compound  space group  functional  result
C4H5AgN2  P2_1/c, No. 14  r2SCAN+rVV10  electron effective mass m_n* (density of states) 3.9 m_0; N_c at 300 K 2e+20 per cm³; energy separation to the next conduction band 0.00 eV; m_h* 3.1 m_0; hole density-of-states effective mass 3.5 m_0; effective density of states at the valence band edge at 300 K 1.6e+20 per cm³
RbLiF2  C2/c  DFT-r2SCAN  electron effective mass m_n* (density of states) 0.55 m_0; N_c at 300 K 1e+19 per cm³; energy separation to the next conduction band 1.84 eV; m_h* 24 m_0; hole density-of-states effective mass 32 m_0; effective density of states at the valence band edge at 300 K 4.5e+21 per cm³
NaGdCr2O8  I-4m2, No. 119  DFT-r2SCAN  electron effective mass m_n* (density of states) 0.76 m_0; N_c at 300 K 1.7e+19 per cm³; separation between the lowest conduction band and the next one of the same spin 0.41 eV; ΔE from CBM to opposite-spin CBM 0.08 eV; m_h* 5.3 m_0; hole density-of-states effective mass 6.0 m_0
Fr2NaAmBr6  Fm-3m, No. 225  r2SCAN+rVV10  electron effective mass m_n* (density of states) 2.6 m_0; N_c at 300 K 1e+20 per cm³; separation between the lowest conduction band and the next one of the same spin 3.50 eV; ΔE from CBM to opposite-spin CBM 2.65 eV; m_h* 5.4 m_0; hole density-of-states effective mass 7.0 m_0